- hexagonal La2O3, N_{O}-Ge_{La} associate, charge +3, spin 1/2, on the O site with 4 La at a mean 2.39 Å, about C1 symmetry, nucleus: La with 7 O at 2.32 to 2.85 Å and 1 N at 2.86 Å, 2.86 Å from the atom with the most spin: PBEsol on HSE06 geometries site spin magnetisation (Voronoi-cell integration) 0.007 electrons
- monoclinic HfO2 (P21/c), N on O's site next to Sr on Hf's site, charge +2, spin 1/2, on the O site with 3 Hf at a mean 2.08 Å, about C1 symmetry, nucleus: Hf with 7 O at 2.02 to 2.24 Å and 1 N at 2.56 Å, 2.56 Å from the atom with the most spin: PBEsol on HSE06 geometries site spin magnetisation (Voronoi-cell integration) 0.005 electrons
- 3C-SiC, Mn_{Si} center, 3C polytype, charge -1, spin 2, about Cs symmetry, nucleus: Si with 4 C at 1.86 to 1.90 Å, 3.07 Å from the atom with the most spin, mean of 4 alike, the lower in isotropic coupling's size of 2 such: r2SCAN on HSE06 geometries site spin magnetisation (Voronoi-cell integration) 0.017 electrons
- hafnon (HfSiO4), Ni_{Hf} center, charge 0, spin 1, about C1 symmetry, nucleus: O with 1 Si at 1.63 Å, 1 Hf at 2.06 Å and 1 Ni at 2.14 Å, 2.14 Å from the atom with the most spin: r2SCAN on HSE06 geometries site spin magnetisation (Voronoi-cell integration) 0.041 electrons
- monoclinic ZrO2 (P21/c, No. 14), O_{i}-Cl_{O} associate, charge -2, spin 1/2, on the O site with 3 Zr at a mean 2.09 Å, about C1 symmetry, nucleus: Zr with 7 O at 2.06 to 2.28 Å, 3.15 Å from the atom with the most spin: PBEsol on HSE06 geometries site spin magnetisation (Voronoi-cell integration) 0.146 electrons
- c-Si, In_{Si}-Au_{Si} associate, charge 0, spin 1, about C3v symmetry, nucleus: Si with 3 Si at 2.33 to 2.35 Å and 1 In at 2.54 Å, 4.26 Å from the atom with the most spin, mean of 3 alike: DFT-HSE06 (remark: the ground state is unsure) site spin magnetisation (Voronoi-cell integration) 0.039 electrons, s-orbital spin population in the atom's PAW sphere 0.002 electrons, spin-up minus spin-down p occupation in the atom's PAW sphere 0.017 electrons
- wurtzite AlN, Fe_{Al} center, charge 0, spin 5/2, about C3v symmetry, nucleus: Fe with 4 N at 1.95 to 1.97 Å, part of the defect and with the most spin: DFT-HSE06 site spin magnetisation (Voronoi-cell integration) 4.123 electrons, s-orbital spin population in the atom's PAW sphere 0.017 electrons, spin-up minus spin-down p occupation in the atom's PAW sphere 0.092 electrons, d contribution to the site's PAW-sphere spin magnetisation 3.924 electrons
- α-Al2O3 (R-3c), Ga on Al's site next to La on Al's site, charge +2, spin 1, about C1 symmetry, nucleus: La with 10 O at 2.14 to 3.01 Å, part of the defect, 4.19 Å from the atom with the most spin: PBEsol on HSE06 geometries site spin magnetisation (Voronoi-cell integration) 0.061 electrons
- zinc-blende GaP, V_{P}-Mg_{Ga} associate, charge -1, spin 1/2, about Cs symmetry, nucleus: P with 4 Ga at 2.36 to 2.41 Å, 2.41 Å from the atom with the most spin: r2SCAN on HSE06 geometries site spin magnetisation (Voronoi-cell integration) 0.030 electrons
- tetragonal GeO2, Tc_{Ge} center, charge -1, spin 1, about D2h symmetry, nucleus: Tc with 6 O at 2.00 to 2.01 Å, part of the defect and with the most spin: r2SCAN on HSE06 geometries site spin magnetisation (Voronoi-cell integration) 1.598 electrons
- HfZrO4 (Pc), F on O's site next to Sc on Hf's site, polar orthorhombic phase, Hf and Zr in alternate (001) planes, charge -1, spin 1/2, on the O site with 2 Hf and 1 Zr at a mean 2.11 Å, about C1 symmetry, nucleus: Zr with 7 O at 2.06 to 2.26 Å, 3.52 Å from the atom with the most spin: DD-PBE0 on HSE06 geometries site spin magnetisation (Voronoi-cell integration) 0.022 electrons
- cubic Y2O3 (Ia-3), F on O's site next to Hf on Y's site, charge -2, spin 1, on the Y site with 6 O at a mean 2.28 Å, about C1 symmetry, nucleus: Y with 6 O at 2.23 to 2.39 Å, 3.8 Å from the atom with the most spin: PBEsol on HSE06 geometries site spin magnetisation (Voronoi-cell integration) 0.132 electrons
- diamond-cubic Ge (Fd-3m), vacancy of Ge next to interstitial F, at the measured lattice, charge -1, spin 1, about Cs symmetry, nucleus: F with 1 Ge at 1.81 Å, part of the defect, 2.73 Å from the atom with the most spin: r2SCAN on HSE06 geometries (remark: the ground state is unsure; probably depends on the cell's size) site spin magnetisation (Voronoi-cell integration) 0.053 electrons